cubic BiNb6Ta (space group Pm-3) | anisotropic Eliashberg theory in PBEsol | Tc (aniso. Eliashberg) 0.4 K
rhombohedral Rh2Tc3Si5 (space group R-3m) | the learned potential PET-MAD, at its own relaxed structure and not DFT's | equilibrium volume predicted by a machine-learned interatomic potential 12.69 Å³ per atom | MLIP formation energy (MLIP-relaxed structures) -0.560 eV/atom | ML-potential decomposition energy (negative if stable, all structures relaxed with the same potential) 90 meV/atom
monoclinic NbHf2YO8 (space group P2/c) | r2SCAN meta-GGA | calculated direct gap Eg^dir 3.46 eV | calculated band gap with SOC 3.36 eV
rhombohedral TaZr2CN2 (space group R3m) | r2SCAN meta-GGA | calculated band-gap energy 0.00 eV